Pt_5 on hydroxylated monoclinic HfO2(-111), terminal OH density 2.3 nm⁻², bridging OH density 2.3 nm⁻², most favorable lying-down configuration by r²SCAN+rVV10 (remark: the flat form isn't level) => closest Pt···Pt contact within the cluster 2.46 Å, min. distance to a surface oxygen atom 2.05 Å, cluster net charge from Bader analysis -0.20 e, net Hirshfeld spin moment of the cluster 1.9 Bohr magnetons, binding energy of the cluster to the surface, relative to the free cluster in the same frozen geometry (positive if bound) 7.02 eV